First-principles data

We ran DFT-PBEsol on the (010) surface of YInB2N4 (Cm) (7.2 Å film) (remark: doubtful: it includes the strain energy of another functional's geometry) and found that its surface energy is 0.5 J/m2.